Computed values

With r2SCAN+rVV10//rev-vdW-DF2, we obtain for the reaction Ir(MeCp)(cod)* → Ir(cod)* + (MeCp)* on Ir(111) precovered with 5.6 NH per nm² (1.61 nm² cell, cod: 1,5-cyclooctadiene) (remark: the same calculation in rev-vdW-DF2 missed its lab check on clean surfaces' barriers; the layer has a lower arrangement that the search missed; the search may have missed a lower arrangement of the layer; DFT didn't follow the whole path) a forward activation barrier from the adsorbed reactant of 1.91 eV and a transition-state energy relative to the gas-phase reactant of 0.57 eV.
Calculations on the reaction CH3OH* → CH2OH* + H* on Rh(211) precovered with 5.6 Cl per nm² (1.07 nm² cell) with RPBE//rev-vdW-DF2 (remark: the barrier may be too high, as the path starts above the reactants' lowest state) yield a forward activation barrier from the adsorbed reactant of 0.92 eV, a reverse activation energy relative to the separately adsorbed products of 0.50 eV and a change in transition-state energy from the clean surface, with both energies relative to the gas of 0.47 eV.
Calculations on the reaction Al(C2H5)2(dmap)* → Al(C2H5)2* + dmap* on Al-terminated NiAl(100) (dmap: 1-dimethylamino-2-propoxide) with rev-vdW-DF2 (remark: this method missed its lab check) yield a forward activation barrier from the adsorbed reactant of 0.39 eV and a transition-state energy relative to the gas-phase reactant of -1.92 eV.
Calculations on the reaction Ti(N(CH3)2)3(Cp)* → Ti(N(CH3)2)2(Cp)* + N(CH3)2* on Si/Ti-terminated C54-TiSi2(131) (axes a < b < c) with optB88-vdW//rev-vdW-DF2 (remark: the same calculation in rev-vdW-DF2 missed its lab check; an adsorbate's ring lies on the surface, and has nearly left its metal) yield a forward activation barrier from the adsorbed reactant of 0.95 eV.